DFT results

With hybrid DFT (HSE06), we obtain for Ti3Zn2Ga [P4/mmm] (+0.75% biaxial strain in the (001) plane) a lowest optical phonon at the zone centre (negative if imaginary) of 104.1 cm⁻¹.

Calculations on Sc2O2IBr [C2/m, #12] with N12 (remark: doubtful: it includes the strain energy of another functional's geometry) yield an energy of mixing from ScOI and ScOBr in the C2/m structure of 13.63 meV/atom.

Calculations on intermetallic Y4AgIn [P4/mmm, #123] with DFT (r2SCAN) yield a density of states within about 0.2 eV of the Fermi level of 1.234 states/eV per atom, a Drude plasma energy (mean over directions) of 2.697 eV, a Drude plasma energy (in the basal plane) of 3.080 eV, a Drude plasma energy (along c) of 1.687 eV, a resistivity times mean free path, ρλ (mean over directions) of 19.47 10⁻¹⁶ Ω m² and a resistivity times mean free path, ρλ (in the basal plane) of 15.04 10⁻¹⁶ Ω m².

With DFT (LDA), we obtain for orthorhombic tungsten phosphide (+4.5% biaxial (001) strain at constant perpendicular cell length) a density of states within about 0.2 eV of the Fermi level of 0.528 states/eV per atom.